First-principles data

[r2SCAN] Sc2MgPd2 [P4/mbm]: hyperbolic bandwidth = 0.00 eV, mean ε2 over 800–2500 nm (interband only, no Drude term) = 41
[r2SCAN] CaPt3Ga2 [P6/mmm]: hyperbolic bandwidth = 0.00 eV, mean ε2 over 800–2500 nm (interband only, no Drude term) = 36
[r2SCAN] YMg3Zn8 [R3m]: hyperbolic bandwidth = 0.00 eV, mean ε2 over 800–2500 nm (interband only, no Drude term) = 73
[r2SCAN] Ba3PtIn3Sn2 [P-62m]: hyperbolic bandwidth = 0.00 eV, mean ε2 over 800–2500 nm (interband only, no Drude term) = 30
[r2SCAN] La2Ni4PdGe3 [P-4m2]: hyperbolic bandwidth = 0.00 eV, mean ε2 over 800–2500 nm (interband only, no Drude term) = 29
[r2SCAN] Y2RuIrZn [Imm2]: hyperbolic bandwidth = 0.00 eV, mean ε2 over 800–2500 nm (interband only, no Drude term) = 33
[r2SCAN] SrMg3Zn2 [P6/mmm]: hyperbolic bandwidth = 0.00 eV, mean ε2 over 800–2500 nm (interband only, no Drude term) = 43
[r2SCAN] CaAg5Zn7 [Imm2]: hyperbolic bandwidth = 0.00 eV, mean ε2 over 800–2500 nm (interband only, no Drude term) = 60
[r2SCAN] TaMo4 [I4/mmm]: hyperbolic bandwidth = 0.00 eV, mean ε2 over 800–2500 nm (interband only, no Drude term) = 48
[r2SCAN] Au6AlGe2 [C2/m]: hyperbolic bandwidth = 0.00 eV, mean ε2 over 800–2500 nm (interband only, no Drude term) = 55
[r2SCAN] Ba2Pt4SnGe3 [P-4m2]: hyperbolic bandwidth = 0.00 eV, mean ε2 over 800–2500 nm (interband only, no Drude term) = 32
[r2SCAN] Ba2In3Ga5 [P-4m2]: hyperbolic bandwidth = 0.00 eV, mean ε2 over 800–2500 nm (interband only, no Drude term) = 33